Simulation summary

GaB4N3P2 [R3m] was studied in PBEsol, where its volume equals 9.3 Å³ per atom. Within r2SCAN, B2 CoGa [Pm-3m, no. 221] (+1.6% axial strain along [111] at fixed cross-section) is found to have a calculated band gap of 0.00 eV.